First-principles data

formula & space group & case & functional & ionisation energy [eV] \\
\hline
Sr3Al4O9 & No. 2 & (010) surface, top layer O, then Al, from the bulk band edges & DFT-r2SCAN & 6.62 \\
In2Ti2O7 & C2/m & (110) surface, ending in O over O and In, from the bulk band edges & DFT-HSE06 & 8.47 \\
Cu2CdSnTe3Se & No. 8 & (001) surface, top layer half a layer of Cu, then 2 Te, from the bulk band edges & r2SCAN+rVV10 & 4.56 \\
Ag2MgGeS4 & No. 31 & (110) surface, top layer Mg, then S, from the bulk band edges & DFT-HSE06 & 6.07 \\
CaCoN & P42/mmc & (100) surface, ending in Ca2N over Co2N, from the bulk band edges & DFT-r2SCAN & 3.00 \\
weberite-type La3TaO7 & - & (001) surface, top layer La2O3, then 2 O, from the bulk band edges & DFT-HSE06 & 4.84 \\
BeAs2 & No. 15 & (001) surface, top layer BeAs, then 2 As, from the bulk band edges & DFT-HSE06 & 4.86 \\
enargite-type copper selenophosphate & - & (100) surface, top layer Cu2Se2, then CuPSe2, from the bulk band edges & DFT-r2SCAN & 5.54 \\
Ca6GaN5 & No. 193 & (10-11) surface, top layer CaN, then Ca, from the bulk band edges & DFT-HSE06 & 3.97 \\
beta-platinous iodide & - & (100) surface, top layer I, then Pt, I and I, from the bulk band edges & r2SCAN+rVV10 & 5.68 \\
Al2AsP & No. 115 & (001) surface, top layer half a layer of Al, then P, from the bulk band edges & DFT-r2SCAN & 5.66 \\
Mg2ScNbO6 & R3 & (11-20) surface, ending in O over O and O, from the bulk band edges & DFT-r2SCAN & 7.35 \\
Na2MgCl4 & No. 55 & (010) surface, top layer Cl, then Mg, from the bulk band edges & DFT-HSE06 & 8.43 \\
BiTa3O9 & No. 11 & (10-1) surface, top layer Bi, then 2 O, from the bulk band edges & DFT-HSE06 & 7.22 \\
Ba3InCl3F6 & No. 176 & (11-20) surface, top layer Cl, then BaCl and BaF2, from the bulk band edges & DFT-r2SCAN & 6.93 \\
ZnP2 & Pna21 & (100) surface, ending in Zn over P, from the bulk band edges & DFT-r2SCAN & 5.16 \\
Cu3GaAl2Se6 & C2 & (111) surface, ending in 3 Cu over 3 Se, 3 Cu, 3 Se and 3 Al, from the bulk band edges & DFT-r2SCAN & 5.13 \\
KCdZn2(BO3)2F & No. 163 & (10-10) surface, top layer Zn2F (out of Zn2B2O2F), then 2 O, B2O2 (out of Zn2B2O2F) and 2 O, from the bulk band edges & DFT-r2SCAN & 6.39 \\
Bi4FeS7 & No. 12 & (001) surface, top layer S, then Bi, from the bulk band edges & DFT-HSE06 & 5.86 \\
C17H9Cl2NO3Pb & No. 2 & (10-1) surface, top layer HCl (out of C2OH2Cl), then H (out of CH2), CH (out of CH2), C2OH (out of C2OH2Cl) and C, from the bulk band edges & DFT-HSE06 & 6.60 \\
Sr4AlTaO8 & No. 65 & (111) surface, top layer half a layer of O, then 2 Sr, from the bulk band edges & DFT-r2SCAN & 4.20 \\
Mg3HgSe4 & P-43m & (110) surface, ending in Mg2Se2 over MgHgSe2, from the bulk band edges & r2SCAN+rVV10 & 6.21 \\
CaAl2Se2S2 & No. 66 & (001) surface, top layer half a layer of Ca, then Se, from the bulk band edges & DFT-r2SCAN & 5.00 \\
cubic perovskite barium zirconium oxide & - & (110) surface, top layer half a layer of O, then BaZrO, from the bulk band edges & DFT-HSE06 & 6.94 \\